Calculated properties

Compound  Space group  Case  Theory  Remark  Result
Hf3Ni4Si2  P31m  neutral Ni vacancy (9-fold site), 27-atom cell  r2SCAN meta-GGA  -  D(E) averaged from about 0.4 eV below to about 0.4 eV above EF 0.647 states/eV per atom
Au4BiIn10  P-1, no. 2  neutral antisite Bi on the Au sublattice (site 2 of 2), calculated in a cell of 30 atoms  r²SCAN+SOC  -  D(E) averaged from about 0.4 eV below to about 0.4 eV above EF 0.351 states/eV per atom
SrRuSi3  I4mm  -  r2SCAN meta-GGA  -  D(E) averaged from about 0.4 eV below to about 0.4 eV above EF 0.479 states/eV per atom
Co2Cu3NiRu  Amm2, no. 38  -  r2SCAN meta-GGA  -  D(E) averaged from about 0.4 eV below to about 0.4 eV above EF 0.732 states/eV per atom; near-EF spin polarization -42.26 %; maximum atom-resolved spin moment 1.991 μ_B
HfPtSc  Pnma, no. 62  Ni replacing Pt, 1/8 substitution  HSE06 hybrid DFT  -  D(E) averaged from about 0.4 eV below to about 0.4 eV above EF 0.413 states/eV per atom
CoIr2Mn  P4/mmm, no. 123  -  DFT (PBEsol)  -  D(E) averaged from about 0.4 eV below to about 0.4 eV above EF 1.079 states/eV per atom; near-EF spin polarization 41.23 %; maximum atom-resolved spin moment 2.408 μ_B
Cu2LaZn4  I4/mmm, no. 139  -  r2SCAN meta-GGA  -  D(E) averaged from about 0.4 eV below to about 0.4 eV above EF 0.292 states/eV per atom
C3Si2Ti5  R-3m, no. 166  Ta replacing Ti (site 1 of 3), 1/20 substitution  r2SCAN meta-GGA  -  D(E) averaged from about 0.4 eV below to about 0.4 eV above EF 0.338 states/eV per atom
CaNi2O5  Cmcm, no. 63  Cu replacing Ni, 25% Cu doping  MS-B86bl  not the ground state  D(E) averaged from about 0.4 eV below to about 0.4 eV above EF 0.296 states/eV per atom; near-EF spin polarization -12.02 %; maximum atom-resolved spin moment 1.175 μ_B
Mo2NbSe8Ti  Pmm2, no. 25  Te replacing Se (next to 1 Mo and 2 Ti), 1/16 substitution  optB86b-vdW  -  D(E) averaged from about 0.4 eV below to about 0.4 eV above EF 0.638 states/eV per atom
NbRu6Ti  P4/mmm, no. 123  neutral Ru vacancy defect (next to 4 Nb and 8 Ru), calculated in a cell of 32 atoms  r2SCAN meta-GGA  -  D(E) averaged from about 0.4 eV below to about 0.4 eV above EF 1.120 states/eV per atom
SrAuCuSi2  I-4m2  Ni substituting for Cu, 1 in 5  DFT-LDA  -  D(E) averaged from about 0.4 eV below to about 0.4 eV above EF 0.370 states/eV per atom
GaPTa4  P4/mcc, no. 124  Pb replacing Ga, 1/4 substitution  r2SCAN meta-GGA  -  D(E) averaged from about 0.4 eV below to about 0.4 eV above EF 0.495 states/eV per atom
NbSe8Ta2W  Pmm2, no. 25  -  HSEsol  -  D(E) averaged from about 0.4 eV below to about 0.4 eV above EF 0.412 states/eV per atom
Ge2LaNi2Zr  P-3m1, no. 164  neutral antisite Ni on the La sublattice, calculated in a cell of 24 atoms  optPBE-vdW  -  D(E) averaged from about 0.4 eV below to about 0.4 eV above EF 0.584 states/eV per atom
TaPd6Te  P4/mmm  -  DFT (PBEsol)  -  D(E) averaged from about 0.4 eV below to about 0.4 eV above EF 0.521 states/eV per atom
Al8Cr4Yb  I4/mmm, no. 139  -  vdW-DF2  -  D(E) averaged from about 0.4 eV below to about 0.4 eV above EF 0.778 states/eV per atom
HfTa2Pt2S10  P-1  As substituting for S (next to 1 Hf and 2 Ta), 1 in 20  optPBE-vdW  -  D(E) averaged from about 0.4 eV below to about 0.4 eV above EF 0.293 states/eV per atom
Hf5Te8  C2/m, no. 12  neutral interstitial B atom, calculated in a cell of 26 atoms  r²SCAN+D3(BJ)-ATM+SOC  -  D(E) averaged from about 0.4 eV below to about 0.4 eV above EF 0.436 states/eV per atom
G-phase Al12Mn  -  Re replacing Mn, 1/4 substitution  optB88-vdW  -  D(E) averaged from about 0.4 eV below to about 0.4 eV above EF 0.294 states/eV per atom
Ag3AuBa2Sn4  P-4m2, no. 115  neutral Ba vacancy defect, calculated in a cell of 30 atoms  SCAN+rVV10  -  D(E) averaged from about 0.4 eV below to about 0.4 eV above EF 0.475 states/eV per atom
alpha-SnO  P4/nmm  Pb substituting for Sn, 1 in 16  rVV10  -  D(E) averaged from about 0.4 eV below to about 0.4 eV above EF 0.028 states/eV per atom
BMgNi3  Pm-3m, no. 221  neutral B vacancy defect, calculated in a cell of 35 atoms  HISS  doubtful: the average over energy may be far from the value at the Fermi level itself, and can even change the other way  D(E) averaged from about 0.4 eV below to about 0.4 eV above EF 0.373 states/eV per atom
Os2Si2U  Fmmm, no. 69  -  rVV10  -  D(E) averaged from about 0.4 eV below to about 0.4 eV above EF 0.887 states/eV per atom; maximum atom-resolved spin moment 1.598 μ_B
CuO  P42/mmc, no. 131  -  TM  -  D(E) averaged from about 0.4 eV below to about 0.4 eV above EF 0.567 states/eV per atom
BTe2Ti4  I4/m, no. 87  neutral antisite Ti on the Te sublattice, calculated in a cell of 28 atoms  HSEsol  -  D(E) averaged from about 0.4 eV below to about 0.4 eV above EF 0.595 states/eV per atom
Al5HfNi  P4/mmm, no. 123  -  vdW-DF2  -  D(E) averaged from about 0.4 eV below to about 0.4 eV above EF 0.373 states/eV per atom
BiCaRh  Pnma, no. 62  -  r2SCAN meta-GGA  -  D(E) averaged from about 0.4 eV below to about 0.4 eV above EF 0.577 states/eV per atom
Bi2IO4Yb  P4/mmm, no. 123  neutral Yb vacancy defect, calculated in a cell of 32 atoms  DFT (PBEsol)  -  D(E) averaged from about 0.4 eV below to about 0.4 eV above EF 1.410 states/eV per atom
ordered Zr0.75Ti0.25N  Cmmm, no. 65  -  OFR2  -  D(E) averaged from about 0.4 eV below to about 0.4 eV above EF 0.378 states/eV per atom
SiZnZr2  C2, no. 5  -  HSE06 hybrid DFT  -  D(E) averaged from about 0.4 eV below to about 0.4 eV above EF 0.473 states/eV per atom
Zr2Se  P63/mmc  -  r2SCAN meta-GGA  -  D(E) averaged from about 0.4 eV below to about 0.4 eV above EF 0.563 states/eV per atom